| formula | space group | theory | remark | directionally averaged hole effective mass (harmonic mean) [m₀] |
|---|---|---|---|---|
| Ca4ZnO5 | I4/mmm, tetragonal | DFT-PBE | doubtful | 1.110 |
| ordered Zr0.75Hf0.25S2 | P-4m2, tetragonal | DFT-PBEsol | doubtful | 0.345 |